First-principles data

CSi3O8 (Fmm2)
functional: LDA
theoretical smallest direct gap: 6.614 eV